Computed values

- cubic Y<sub>2</sub>O<sub>3</sub>, Zr replacing Y neighboring Ca replacing Y, charge -1, spin 1/2, on the Y site with 6 O at a mean 2.28 Å and the Y site with 6 O at a mean 2.28 Å, about C1 symmetry, nucleus: Ca with 6 O at 2.35 to 2.44 Å, part of the defect, 3.57 Å from the atom with the most spin: HSE06 (remark: the isotropic part lacks core polarization) a<sub>iso</sub> for calcium-43 -0.43 MHz, anisotropic ⁴³Ca hyperfine constant b (A∥ = a + 2b) -0.04 MHz
- the reaction Rh(hfac)(CO)2* → Rh(CF3C(O)CC(CF3)O)(CO)2* + H* on Rh(211) precovered with 5.6 Al per nm², 1.78 nm² cell, hfac: hexafluoroacetylacetonate: harmonic transition-state theory on RPBE//rev-vdW-DF2 (remark: the barrier may be too low, as DFT didn't follow the whole path; may be too fast, as any rise to the separated fragments isn't counted) log10 of the probability of reaction per surface impingement from the gas at 300 °C -2.5
- clean NiAl(110), ordered monolayer of the amine C18H39N (R-NH2 → RNH2*, R = octadecyl), 4.33 molecules per nm², 1 per cell: r²SCAN+rVV10 on rev-vdW-DF2 geometries (remark: not checked against measurements) ΔE<sub>rxn</sub> per molecule (vs uncoated surface + gas, negative if favourable) -2.27 eV, substrate work function before coating 4.90 eV
- wurtzite Al<sub>0.75</sub>Sc<sub>0.25</sub>N co-doped with Mg (2.08% of cation sites) and Zr (2.08% of cation sites), stress-free, one quasi-random Al34Sc12ZrMgN48 cell, lowest unconstrained path found for polarization reversal in 48 formula units: PBEsol (remark: not checked against measurements) energy barrier for polarization reversal 68.4 meV per formula unit